DFT results

Crystal; Symmetry; Functional; Zero-frequency permittivity ε(0) used in polaron modelling
tetragonal MgBeSe2; I-42d, #122; r²SCAN+rVV10; 7.5
monoclinic HfSeS; P21/m, #11; r2SCAN; 26.3
MgCrO4; Cmcm; r2SCAN; 7.4